Calculated properties

Formula & Space group & System & Theory & Remark & Result \\
\hline
amorphous Si3N4 with 4.3 NH2 and 4.3 NH per nm² & - & reaction [C5H7O2]* + MoCp2H2 → H* + [C5H7O2]MoH(C5H5)2 (MoCp2H2 = bis(cyclopentadienyl)dihydridomolybdenum) at a full inhibitor layer of acetylacetone (enol) (bound by Hacac + NH2* → C5H7O2* + NH3; 3.4 per nm²), less one molecule per cell,, 1.16 nm² cell & rev-vdW-DF2//r2SCAN+rVV10 & not checked against measurements; a higher saddle may lie on the way; a spectator ligand has slipped on or left its metal; an unconfirmed saddle; its edge-sharing tetrahedra may be unusually reactive; one patch of a glass that a learned potential made; the slab has a lower form & transition-state energy (relative to the separated reactants) 3.95 eV; activation barrier (from the adsorbed state) 4.62 eV \\
theta-copper dialuminide & I4/mcm, tetragonal & substitutional Re on the Cu site & r²SCAN & not checked against measurements & relaxation volume 7.1 Å³; slope of the formation energy with tensile biaxial strain in the (001) plane -83 meV/%; slope of the formation energy with tensile strain under uniaxial stress along [100] -26 meV/% \\
loss of one Cl atom from adsorbed SiH$_2$Cl$_2$ to the Co/Si-terminated CoSi(100) surface, leaving SiH$_2$Cl* and Cl* & - & - & RPBE//rev-vdW-DF2 & it probably has a faster way to split & activation barrier from the adsorbed reactant 0.38 eV; energy of the transition state relative to the gas-phase reactant -0.34 eV \\
amorphous In-Ga-Zn oxide (In:Ga:Zn = 2:1:1) & - & In atom (bonded to 5 O at 2.01 to 2.45 Å), defect-free, quenched sample 3 & LAK on r2SCAN geometries & such values missed their lab check, which had only other elements; a learned potential made the glass & quadrupole coupling C_Q of ¹¹⁵In -400 MHz \\
monoclinic ZrO2 & P21/c & Os on Zr's site, net spin 1 μB at charge -3 and 0 μB at charge -4, in a metastable form at charge -4 & r²SCAN & one charge is never the lowest (negative U); it has rearranged away from the named sites; one charge would lose its carrier to a band; such barriers missed their lab check, and real ones can be far lower & classical capture barrier from the configuration-coordinate curves (electron capture at charge -3) 0.26 eV; Marcus capture barrier (electron capture at charge -3) 0.25 eV \\
inward diffusion of B at the Ru/Si-terminated CsCl-type RuSi(110) surface & - & θ_B = 1.4 atoms/nm², lowest surface minimum → lowest subsurface minimum ≤ 2.15 Å deep & RPBE on rescaled rev-vdW-DF2 geometries & not checked against measurements & overall barrier (without zero-point energy) 0.21 eV \\
amorphous Ta2O5 with 4.7 OH per nm² & - & HfCl4 adsorbed on a full inhibitor layer of aniline (bound by aniline + OH* → C6H6N* + H2O; 3.9 per nm²), 1.27 nm² cell & transition-state theory on HSE06-D3(BJ)//r2SCAN+rVV10 & not checked against measurements; one patch of a glass that a learned potential made; the slab has a lower form; with estimated vibrations & Arrhenius activation energy of molecular desorption (250 °C) 0.73 eV; log10 of the rate constant of molecular desorption in s⁻¹ (150 °C) 8.7; log10 of the rate constant of molecular desorption in s⁻¹ (250 °C) 10.4; log10 of the rate constant of molecular desorption in s⁻¹ (350 °C) 11.5 \\
gaseous YCp2(OiPr) & - & - & PBE0-D3(BJ) & - & shortest Y-C distance (centre to ligand) 2.635 Å; longest Y-C distance (centre to ligand) 2.659 Å; Y-O distance (centre to ligand) 2.014 Å; intrinsic atomic orbital charge on the central Y 1.30 e; Bader charge on the central Y 2.04 e \\
Ir(Me-amd)(CO)$_2$/H$_2$ process for thermal Ir ALD on Ir(111) & - & doses: 10 Pa for 2 s then 100 Pa for 10 s, with 5 s purges, Me-amd: N,N'-dimethylacetamidinate & a mean-field microkinetic model on rev-vdW-DF2 (worse than guessing on published processes) & this model missed its lab check; the model has no sink for the precursor's carbon, so any that stays limits growth; by-products leave only because the model's crowding weakens their binding; unlimited, CVD-like growth from an endless supply of gas, with solid C favoured & net Ir growth per cycle (400 °C) 170 atoms/nm² \\
NiSi & Pnma & free-standing 0.84 nm thick (001) film, 12 atomic layers, both faces Si-terminated and cut 0.59 Å above the next Ni layer, with 5.9 H atoms/nm² adsorbed in an ordered layer on the top face, 300 K, current along [100] & r²SCAN & not checked against measurements; for the clean film: a slightly lower magnetic state may exist & ratio to the clean film's ballistic conductance (along the same crystal direction) 0.715 \\
gaseous ZrCl3I⁺ & - & doublet, cation of: trichloroiodozirconium & ωB97X-D3(BJ) & - & highest Hirshfeld spin population on one Cl atom 0.10; Hirshfeld spin population on the I atom 0.89 \\
FeF$_2$ + F⁺ dissociation channel of isolated FeF$_3$⁺ & - & - & ωB97M-V//ωB97X-D3(BJ) & not checked against measurements & dissociation energy at 0 K 8.03 eV \\